Calculations on Na2ZrSeO6 (R-3) with MACE-MPA-0 (machine-learned potential) (remark: without LO-TO splitting) yield a highest-frequency Γ mode without LO–TO splitting of 731 cm⁻¹.

Calculations on SnHg2Zn3Te6 (C2) with TM yield a N(E) within ~0.4 eV of EF of 0.290 states/eV per atom.

Calculations on La4AsS3 (R-3m) with PBEsol yield an enthalpy of formation of -2.1 eV per atom.

With r2SCAN, we obtain for Hf5N4 (R-3m) an average volume per atom of 13 Å³ per atom.